Computed values

crystal & space group & method & remark & formation enthalpy [eV atom⁻¹] \\
\hline
SnPt₂Te₆ & P-3m1, #164 & PET-OMat-S (machine-learned potential) & doubtful: it includes the strain energy of another functional's geometry & -0.31 \\
ordered Hf₀.₅Ti₀.₅Si₂ & F222, #22 & DFT (PBE) & - & -0.51 \\
GeSb₂Se₄ & I-4m2, #119 & DFT (PBEsol) & doubtful: it includes the strain energy of another functional's geometry & -0.17 \\
Mg3Zn2O5 & Immm & DFT (r2SCAN) & doubtful: it includes the strain energy of another functional's geometry & -2.39 \\
Ge3SiC2 & P3m1 & DFT (LDA) & doubtful: it includes the strain energy of another functional's geometry & 0.40 \\
SnReS₃Se & P3m1, #156 & DFT (LDA) & doubtful: it includes the strain energy of another functional's geometry & -0.22 \\
AlB5As6 & Amm2 & revPBE & doubtful: it includes the strain energy of another functional's geometry & 0.43 \\
CoPdNi & P3m1, #156 & DFT (PBEsol) & - & 0.08 \\
Ru6PtNi & P-6m2 & MACE-MPA-0 (machine-learned potential) & - & 0.07 \\
ScBa₂BiO₆ & P4/mmm, #123 & DFT (r2SCAN) & - & -2.65 \\
W₃C & Pnma, #62 & DFT (r2SCAN) & - & 0.17 \\
MoSn₄S₁₀ & P-3m1, #164 & vdW-DF-cx & - & -0.65 \\
FeCo₂NiB₄ & Pm, #6 & PET-OMat-S (machine-learned potential) & - & -0.34 \\
TmV₂Sn₂ & Pbcm, #57 & DFT (PBE) & - & -0.10 \\
Co3PdSi4 & R3 & DFT (PBEsol) & - & -0.59 \\
In₃GaTe₃Se & Immm, #71 & PET-OMAD-S (machine-learned potential) & - & -0.29 \\